Simulation summary

MnPt2Ga in Fm-3m by DFT (LDA) -> formation energy from the elements -0.3 eV atom⁻¹
NbTi₅C₃N₃ in P3m1, No. 156 by hybrid DFT (HSE06) -> formation energy from the elements -1.4 eV atom⁻¹
intermetallic Sc₂MnRu₂Sn in P3̄m1, No. 164 by hybrid DFT (HSE06) -> average DOS within approximately ±0.2 eV of the Fermi level 0.165 states/eV per atom, spin polarization near the Fermi level 13.55 %, shear modulus (VRH average) 84.99 GPa, Hill Young's modulus EH 210.6 GPa, C11 255.5 GPa, C12 86.60 GPa
strontium titanium fluoride SrTiF₅ in C2/c, No. 15 by DFT (r2SCAN) -> maximum local spin moment 0.758 μ_B